DFT results

## BiTaC2 in P63mc, on the lattice of BiVC2
DFT-PBE results
hole mass (harmonic mean over directions): 0.353 m_e

## cubic perovskite thallium manganese fluoride, +2.25% uniaxial strain along [001], other dimensions held
DFT-r2SCAN results
remark: doubtful
hole mass (harmonic mean over directions): 3.727 m_e

## lithium metathioborate (LiBS2) in R3m, at 2 GPa
PW91 results
hole mass (harmonic mean over directions): 0.791 m_e

## ordered Sn0.5Si4.5C in P3, +1% biaxial strain in the (0001) plane
DFT-PBE results
hole mass (harmonic mean over directions): 0.329 m_e
energy relative to the unstrained cell: 2.786 meV/atom
mean in-plane stress, positive in tension: 2.577 GPa

## Cd3SeTe2 in I-4m2, -2.4% uniaxial strain along [100]
DFT-PBEsol results
hole mass (harmonic mean over directions): 0.112 m_e
energy relative to the unstrained cell: 2.620 meV/atom
uniaxial stress, positive in tension: -1.024 GPa

## tetragonal BaTiO3 in P4mm, +3% biaxial strain in the (100) plane, other dimensions held
revPBE results
remark: doubtful
hole mass (harmonic mean over directions): 1.246 m_e

## Ge2Te5Y2 in P-3m1
GLLB-SC results
hole mass (harmonic mean over directions): 1.949 m_e

## SnGa4Se7 in Pc, -1% uniaxial strain along [001]
DFT-r2SCAN results
remark: doubtful
hole mass (harmonic mean over directions): 1.774 m_e

## Br5ClIn6 in C2/m
DFT-PBEsol results
remark: doubtful
hole mass (harmonic mean over directions): 0.166 m_e

## AuCs2CuO2 in C2/m
PBE+U+D4 results
hole mass (harmonic mean over directions): 0.682 m_e
shear modulus (Hill average): 6.01 GPa
Young's modulus (Hill average): 16.26 GPa
Poisson's ratio (Hill average): 0.353
longitudinal speed of sound in a polycrystal: 2.205 km/s

## α-quartz germanium dioxide in P3221, +3% biaxial strain in the (0001) plane
revPBE results
remark: doubtful
hole mass (harmonic mean over directions): 3.553 m_e

## AlAs3GaIn in P1
DFT-PBEsol results
hole mass (harmonic mean over directions): 0.101 m_e
energy relative to the Cm order: 1.928 meV/atom

## KLaO6Sn2 in P4/mmm
DFT-PBE results
remark: doubtful
hole mass (harmonic mean over directions): 1.937 m_e

## 3C-SiC in F-43m, +1% uniaxial strain along [110]
GLLB-SC results
hole mass (harmonic mean over directions): 0.480 m_e
expt.: unstrained SiC (3C, F-43m): hole mass = 0.45 m_e

## indium germanate (In2Ge2O7) in Fd-3m
DFT-PBE results
remark: doubtful
hole mass (harmonic mean over directions): 1.863 m_e

## O6SnSr2Ti in I4/m
DFT (LDA) results
remark: doubtful
hole mass (harmonic mean over directions): 1.849 m_e

## Ge2Si in Imm2, at 8 GPa
DFT-PBE results
hole mass (harmonic mean over directions): 0.140 m_e

## MgTe6Zn5 in R3
DFT-PBE results
hole mass (harmonic mean over directions): 0.239 m_e

## aphthitalite (K1.5Na0.5SO4), +1.2% biaxial strain in the (10-10) plane
optB88-vdW results
remark: doubtful
hole mass (harmonic mean over directions): 4.553 m_e

## Mo4SeTe7 in Pm, +3% biaxial strain in the (001) plane
WC results
hole mass (harmonic mean over directions): 1.415 m_e

## ordered Si0.5Ge0.5S2 in P21
DFT-PBE results
hole mass (harmonic mean over directions): 1.606 m_e

## ordered Sn0.75Si0.25O2 in Cmmm, +1% biaxial strain in the (100) plane
DFT-PBE results
hole mass (harmonic mean over directions): 1.604 m_e
energy relative to the unstrained cell: 3.180 meV/atom
mean in-plane stress, positive in tension: 4.667 GPa

## H2Li2OS in Pm
DFT-PBE results
remark: doubtful
hole mass (harmonic mean over directions): 0.814 m_e

## ordered In0.875Al0.125P0.875As0.125 in Pm, +0.5% biaxial strain in the (001) plane
DFT-PBEsol results
hole mass (harmonic mean over directions): 0.136 m_e
energy relative to the unstrained cell: 0.526 meV/atom
mean in-plane stress, positive in tension: 0.690 GPa

## MgTaNbO6 in P-421m
LAK results
hole mass (harmonic mean over directions): 2.013 m_e

## scandium niobate (ScNbO4) in Cmmm
DFT-PBE results
hole mass (harmonic mean over directions): 2.193 m_e
shear modulus (Hill average): 90.14 GPa
Young's modulus (Hill average): 232.3 GPa
Poisson's ratio (Hill average): 0.289
longitudinal speed of sound in a polycrystal: 8.116 km/s

## Ge2O8PbSi in Cmm2
DFT-PBE results
hole mass (harmonic mean over directions): 1.489 m_e

## strontium iodide (SrI2) in Fm-3m, +3% biaxial strain in the (001) plane
GLLB-SC results
hole mass (harmonic mean over directions): 0.683 m_e

## ordered Ge0.5Si0.5SSe in C2, +1% uniaxial strain along [001], other dimensions held
DFT (LDA) results
hole mass (harmonic mean over directions): 1.004 m_e
energy relative to the unstrained cell: 0.335 meV/atom
uniaxial stress, positive in tension: 0.541 GPa

## ordered ScIn0.5Ga0.5S3 in Cm
r2SCAN+rVV10 results
hole mass (harmonic mean over directions): 0.737 m_e

## Cs3NbO8 in I-42m
DFT (LDA) results
remark: doubtful
hole mass (harmonic mean over directions): 4.455 m_e

## PbSSeZn in P3m1
DFT-PBEsol results
remark: doubtful: the gap is so narrow that the bands may be inverted
hole mass (harmonic mean over directions): 0.191 m_e